We ran PBEsol ΔSCF on r2SCAN geometries on a Rh interstitial defect in AsGa (charge -1, atom: As with 4 Ga at 2.40 to 2.55 Å and 1 Rh at 2.47 Å, 2.5 Å from the defect) (remark: such values missed their lab check; one k-point can split like atoms by about 0.3 eV) and found that its core-level As 3d binding-energy shift (relative to the perfect crystal) is -0.51 eV.
When an As atom (bonded to 1 Ga at 2.41 Å, 1 Al at 2.56 Å and 1 In at 2.69 Å; 4.2 Å from the defect's centre; 0.6 Å into the In0.5Ga0.5As from the interface) at an As dangling bond (backed by one As, one Ga and one In) with S in place of the As (charge -2; 1.0 Å into the In0.5Ga0.5As from the interface) in a stack of Al2O3 on the As-terminated (001) face of In0.5Ga0.5As is calculated with HSE06 ΔSCF (remark: atoms' shifts narrowly missed their lab check; one small model of the interface; the alloy is an ordered stand-in; includes a wider rearrangement of the stack), the core-level As 3d binding-energy shift (relative to the same atom without the defect) is -1.19 eV.
When Te on As's site in zinc-blende AlAs (F-43m) (charge +1, atom: As with 4 Al at 2.43 to 2.46 Å, 4.1 Å from the defect) is calculated with r2SCAN ΔSCF (remark: such values missed their lab check; one k-point can split like atoms by about 0.3 eV), the core-level As 3d binding-energy shift (relative to the perfect crystal) is 0.36 eV, the initial-state part of the As 3d shift (relative to the perfect crystal) is 0.35 eV and the final-state (screening) part of the As 3d shift (relative to the perfect crystal) is 0.01 eV.
We ran HSE06 ΔSCF on r2SCAN geometries on a Sn-for-In substitution adjacent to a Ga-site vacancy in CuAu-I ordered In0.5Ga0.5As (P-4m2) (In and Ga in alternate (001) planes (the real alloy is mostly random), charge -2, atom: As with 1 Ga at 2.42 Å and 2 In at 2.60 Å, 2.2 Å from the defect) (remark: such values missed their lab check; one k-point can split like atoms by about 0.3 eV) and found that its core-level As 3d binding-energy shift (relative to the perfect crystal) is -1.04 eV.